Within HSE06, Zn at the Al position complexed with Ca at the Al position (Zn_Al–Ca_Al) in alpha-Al2O3 in R-3c (charge -1, spin 1/2, about C1 symmetry, nucleus: O with 3 Al at 1.85 to 1.97 Å, with the most spin) is found to have an oxygen-17 hyperfine interaction tensor eigenvalue closest to zero of 15.7 MHz, a ¹⁷O principal hyperfine coupling constant (middle by magnitude) of 16.0 MHz, a ¹⁷O HFC principal value Aii (greatest in magnitude) of -227 MHz and a core-polarization contribution to the ¹⁷O isotropic hyperfine coupling constant of 68.1 MHz. Lu at the Hf position (Lu_Hf) in monoclinic HfO2 in P21/c (charge +1, spin 1, about C1 symmetry, nucleus: O with 3 Hf at 2.05 to 2.15 Å, 2.66 Å from the atom with the most spin) was studied in HSE06 (remark: a lower, rearranged state exists), where its oxygen-17 hyperfine interaction tensor eigenvalue closest to zero equals 0.12 MHz, its ¹⁷O principal hyperfine coupling constant (middle by magnitude) equals 0.50 MHz, its ¹⁷O HFC principal value Aii (greatest in magnitude) equals -16.4 MHz and its core-polarization contribution to the ¹⁷O isotropic hyperfine coupling constant equals 4.76 MHz. Within HSE06, K at an interstitial site complexed with Ge at the Si position (K_i–Ge_Si) in α-quartz SiO2 (charge 0, spin 1/2, about C1 symmetry, nucleus: O with 2 Si at 1.60 to 1.63 Å, 4.32 Å from the atom with the most spin) (remark: this charge is never the stable one) is found to have an oxygen-17 hyperfine interaction tensor eigenvalue closest to zero of -3.52 MHz, a ¹⁷O principal hyperfine coupling constant (middle by magnitude) of -3.63 MHz, a ¹⁷O HFC principal value Aii (greatest in magnitude) of -8.89 MHz and a core-polarization contribution to the ¹⁷O isotropic hyperfine coupling constant of 1.28 MHz. Al on La's site next to N on O's site in hexagonal La2O3 in P-3m1 (charge +2, spin 1/2, on the O site with 4 La at a mean 2.39 Å, about C1 symmetry, nucleus: O with 5 La at 2.42 to 2.98 Å, 3.14 Å from the atom with the most spin) was studied in HSE06, where its oxygen-17 hyperfine interaction tensor eigenvalue closest to zero equals -2.26 MHz, its ¹⁷O principal hyperfine coupling constant (middle by magnitude) equals -2.30 MHz, its ¹⁷O HFC principal value Aii (greatest in magnitude) equals -13.3 MHz and its core-polarization contribution to the ¹⁷O isotropic hyperfine coupling constant equals 3.06 MHz. Co at the Ti position (Co_Ti) in tetragonal TiSrO3 (charge -2, spin 3/2, about Ci symmetry, nucleus: O with 1 Ti at 1.81 Å, 1 Co at 2.05 Å and 4 Sr at 2.70 to 2.79 Å, 2.05 Å from the atom with the most spin, mean of 6 alike) was studied in HSE06 (remark: some of the distortion may be the host's own), where its oxygen-17 hyperfine interaction tensor eigenvalue closest to zero equals -13.3 MHz, its ¹⁷O principal hyperfine coupling constant (middle by magnitude) equals -14.2 MHz, its ¹⁷O HFC principal value Aii (greatest in magnitude) equals -20.1 MHz and its core-polarization contribution to the ¹⁷O isotropic hyperfine coupling constant equals 1.44 MHz. An O monovacancy complexed with Sr at the Zr position (V_O–Sr_Zr) in monoclinic ZrO2 in P21/c (charge -1, spin 1/2, on the O site with 3 Zr at a mean 2.09 Å, about C1 symmetry, nucleus: O with 4 Zr at 2.10 to 2.28 Å, 5.54 Å from the atom with the most spin) was studied in HSE06, where its oxygen-17 hyperfine interaction tensor eigenvalue closest to zero equals -6.40 MHz, its ¹⁷O principal hyperfine coupling constant (middle by magnitude) equals -6.50 MHz, its ¹⁷O HFC principal value Aii (greatest in magnitude) equals -10.9 MHz and its core-polarization contribution to the ¹⁷O isotropic hyperfine coupling constant equals 0.90 MHz. Within HSE06, S at the O position (S_O) in ordered Hf0.5Zr0.5O2 in Pc (polar orthorhombic phase, Hf and Zr in alternate (001) planes, charge +1, spin 1/2, on the O site with 2 Hf and 1 Zr at a mean 2.11 Å, about C1 symmetry, nucleus: O with 2 Zr at 2.14 to 2.28 Å and 2 Hf at 2.15 to 2.30 Å, 2.75 Å from the atom with the most spin) (remark: this charge is never the stable one) is found to have an oxygen-17 hyperfine interaction tensor eigenvalue closest to zero of -7.76 MHz, a ¹⁷O principal hyperfine coupling constant (middle by magnitude) of -7.92 MHz, a ¹⁷O HFC principal value Aii (greatest in magnitude) of -35.4 MHz and a core-polarization contribution to the ¹⁷O isotropic hyperfine coupling constant of 7.57 MHz. A Si antisite on the Hf site complexed with a Si antisite on the Hf site (Si_Hf–Si_Hf) in zircon-type HfSiO4 (charge -1, spin 1/2, about C1 symmetry, nucleus: O with 2 Si at 1.66 to 1.67 Å and 1 Hf at 2.31 Å, 1.67 Å from the atom with the most spin) was studied in HSE06 (remark: this charge is never the stable one), where its oxygen-17 hyperfine interaction tensor eigenvalue closest to zero equals -31.1 MHz, its ¹⁷O principal hyperfine coupling constant (middle by magnitude) equals -31.6 MHz, its ¹⁷O HFC principal value Aii (greatest in magnitude) equals -50.2 MHz and its core-polarization contribution to the ¹⁷O isotropic hyperfine coupling constant equals 4.23 MHz.